Computed values

formula	space group	system	method	remark	result
TiVInC	P6₃mc, No. 186	-	DFT-PBEsol	-	shear modulus 94 GPa; Young's modulus 230 GPa
Mn3InC	Pm-3m	-	DFT (r2SCAN)	the magnetic order is undecided	largest atomic moment 3.20 μB; magnetisation 0.00 T; size of the spin polarisation at Fermi level 0.00 %; lead of parallel spins over the best other order -1 meV per magnetic atom
GeAs2Se4	P42/m	(100) surface	r²SCAN+rVV10	-	surface energy 0.3 J/m²
TiVGe	P4/nmm, No. 129	(001)-oriented surface	RPBE	-	adsorption energy of C by RPBE 2.47 eV
ZrIr	P2₁/m, No. 11	-	DFT (r2SCAN)	-	bulk modulus 188 GPa
Hf₇O₁₃(TeO₃)	P1, No. 1	-	DFT (r2SCAN)	-	energy of formation -3.4 eV per atom
Na₂Tl₅Ag₃Mg₂Hg₂S₁₄	P2₁, No. 4	(101̄)-oriented surface	DFT (r2SCAN)	perhaps lowered by a distortion	surface energy 0.3 J/m²
Pt₂NiGa	I4/mmm, No. 139	-	DFT (r2SCAN)	-	computed band gap 0.0 eV
SnAs₃	R3̄m, No. 166	-	r²SCAN+rVV10	-	shear modulus 27 GPa; Young's modulus 67 GPa
Pd₄Pt₄Bi	I4/mmm, No. 139	(411)-oriented surface	r²SCAN+rVV10	-	work function 5.1 eV
Sc₇HfV₇O₂₈(CO₄)	Fmm2, No. 42	(010)-oriented surface	DFT (r2SCAN)	-	surface energy 0.6 J/m²
K₃SbO	Cm, No. 8	-	G0W0 from r²SCAN (with r²SCAN's spin-orbit coupling added)	-	computed least direct gap by G0W0 with spin-orbit coupling 2.09 eV; computed excess of the least direct gap over the band gap by G0W0 with spin-orbit coupling 0.00 eV
IrCu	R3̄m, No. 166	(011̄2)-oriented surface, slab: large	DFT (r2SCAN)	-	adsorption energy of H2O by r2SCAN -0.52 eV; adsorption energy of NH3 by r2SCAN -1.12 eV; adsorption energy of H2O less that of NH3 by r2SCAN 0.59 eV
Ba₅Sr₂O₅(O₂)₂	I4/mmm, No. 139	-	DFT (r2SCAN)	-	volume 19 Å³ per atom
Hf3Ni3As4	I-43d	-	r²SCAN+rVV10	-	computed band gap 1.0 eV
RbLi2Te	R3m	-	r²SCAN+rVV10	-	density 2.93 g/cm³; energy above competing phases 167 meV/atom; cohesive energy 2.42 eV/atom; states at Fermi level 0.05 per eV per atom